Calculated properties

crystal  space group  case  functional  remark  result
gaseous NbCl4(NHtBu)  -  name: (tert-butylamido)tetrachloroniobium  binary-encounter-Bethe (BEB) theory on G0W0 levels//ωB97X-D3(BJ)  not checked against measurements  total ionisation cross section σ_ion for 100 eV electrons 31.0 Å²; total ionisation cross section σ_ion for 200 eV electrons 24.2 Å²; total ionisation cross section σ_ion for 500 eV electrons 14.0 Å²; total ionisation cross section σ_ion for 1000 eV electrons 8.44 Å²
Nb2N  P-31m  Cl migration by the interstitial mechanism, at rest Cl takes a site of N and pushes that atom out, in the fastest direction, within the (001) plane, under 1 bar each of HCl and H2, as if the solution stayed dilute and no compound formed  r²SCAN+rVV10 + harmonic transition-state theory on rescaled r²SCAN geometries and vibrations  not checked against measurements; the lowest interstitial has a host atom off its site, which may take a high barrier to reach; in the undisturbed crystal it would dissolve less, bind to vacancies more strongly and perhaps move faster; the small cell strains the saddle, raising its energy; reaching this path from the most stable site may cost more  log₁₀[Φ/(atoms m⁻¹ s⁻¹)] at 100 °C -57.4; log₁₀[Φ/(atoms m⁻¹ s⁻¹)] at 400 °C -24.6; log₁₀[Φ/(atoms m⁻¹ s⁻¹)] at 800 °C -9.3
amorphous Ga-Zn oxide (Ga:Zn = 1:5)  -  O atom (bonded to 3 Zn; 2.36 Å from the defect) at interstitial H (charge -1; as a hydroxyl; nearest metals Ga at 2.4 Å, Zn at 2.6 Å, Zn at 2.7 Å, Zn at 2.8 Å and Zn at 2.8 Å)  r2SCAN  not checked against measurements; a learned potential made the glass; metals trap two of the electrons, and in HSE06 such forms are almost never as stable as charge +1; includes a lasting rearrangement of the glass; without the cell's charged background, about 0.2 eV higher per unit of positive charge; with the core hole its sign may differ  O 1s BE shift (initial state only) vs. mean O BE of the defect-free film -0.38 eV; O 1s binding energy shift in the initial-state approximation, relative to the same atom without the defect 0.13 eV
Si0.5Ge0.5(100)-(2×1) with one H on each dimer atom, then O added at 13.1 per nm²  -  recoil ejection of SiO from the surface, outward-normal kick to the whole SiO group incl. shared ligands, 3 Si-O and 1 O-Si bonds to the surface, Si 4.83 Å below the highest atom, 1.22 nm² cell, 0 K, single trajectory at 22.4 eV recoil  r²SCAN molecular dynamics  -  net potential-energy increase ΔEp after 64.47 fs 14.48 eV; net potential-energy increase ΔEp after 81.25 fs 16.58 eV; net potential-energy increase ΔEp after 103.75 fs 16.76 eV; net potential-energy increase ΔEp after 129.25 fs 15.01 eV; net potential-energy increase ΔEp after 159.11 fs 15.06 eV; net potential-energy increase ΔEp after 191.71 fs 15.82 eV